Simulation summary

formula  symmetry  case  method  result
La₂CuFeO₆  R3̄, No. 148  -  HSE06 with independent particles  electronic permittivity by independent particles on HSE06's bands 6.73; absorption coefficient at 193 nm on HSE06's bands 38.54 per μm
rhombohedral iron(III) fluoride  -  wavelength: 193  HSE06 with independent particles  electronic permittivity by independent particles on HSE06's bands 2.40; Abbe number on HSE06's bands 35.2